| crystal | space group | theory | result |
|---|---|---|---|
| Y3LaSr3Te8 | R-3m, no. 166 | r²SCAN+rVV10 | reflectance at 450 nm 29 %; reflectance at 550 nm 22 %; reflectance at 633 nm 18 %; reflectance at 650 nm 17 % |
| BiIn3Zr12 | Pmmm, no. 47 | r2SCAN | zirconium 4d density of states at the Fermi energy per eV per zirconium atom 1.05; indium 5s density of states at the Fermi energy per eV per indium atom 0.032; indium 5p density of states at the Fermi energy per eV per indium atom 0.29; bismuth 6s density of states at the Fermi energy per eV per bismuth atom 0.029; bismuth 6p density of states at the Fermi energy per eV per bismuth atom 0.26 |
| Nb2LiB6 | P6/mmm, no. 191 | r2SCAN | E_form -0.65 eV atom⁻¹ |
| ZrTiPt6 | P4/mmm | r2SCAN | magnitude of the Ti quadrupole coupling constant 1.13 MHz; maximum titanium nuclear quadrupole resonance (NQR) frequency 0.243 MHz |